Formula	Symmetry	Case	Theory	Result
CsBiO2	C2/c, no. 15	-	r2SCAN+rVV10	density 6.61 g/cm³; energy above competing phases -12 meV/atom; cohesive energy 3.74 eV/atom
NaZn2AlTe4	I-4, no. 82	-	r²SCAN	shear modulus 14 GPa; Young's modulus 37 GPa
CsAgHfTeS2	P21/m, no. 11	elements: metals	r²SCAN	energy of the cheapest swap of two unlike atoms 1.69 eV
Na6SrBr8	Fm-3m, no. 225	Rb atom occupying a Sr lattice site (Rb(Sr))	the study of a defect (r2SCAN+rVV10, against HSE06's band edges, with one trapped carrier's self-interaction removed)	defect's formation energy in mid-gap, under the growth that favours it 1.11 eV